[DFT (PBEsol)] tetragonal MgGa8 [I4/mmm]: formation energy per atom = -0.03 eV per atom
[r2SCAN meta-GGA] B1 CdO(001), 16.5 Å film: IP = 5.00 eV
[DFT-LDA] YMnNiGe2 [I-4m2], (100) surface, 8.0 Å film: work function = 4.32 eV
[DFT (PBEsol)] TiO2-II [Pbcn]: formation energy per atom = -3.15 eV per atom; vs experiment: TiO2 (rutile, P42/mnm): formation enthalpy -225 kcal/mol, or -3.252 eV/atom (298 K)
[r2SCAN meta-GGA] In2GaAl2As5 [C2]: formation energy per atom = -0.50 eV per atom
[HSE03+SOC] TaZrS4 [P2/m], neutral Ta interstitial, 24-atom cell: density of states within about 0.4 eV of the Fermi energy = 0.405 states/eV per atom
[r2SCAN+rVV10] MgCdHgTe3 [Cm], (010) surface, 9.2 Å film: electron affinity (EA) = 3.80 eV
[HISS] Mo2SSe2Te [Cm], sheet, 4 layers (remark: doubtful): electron effective mass m* = 0.53 m_e